Simulation summary

Calculations on ordered ZnSe0.2Te0.8 (R3m) with LC-ωPBE yield a theoretical bandgap energy of 6.0 eV.

With optB88-vdW, we obtain for CuBaSi (P-6m2) a V/N of 25 Å³/atom.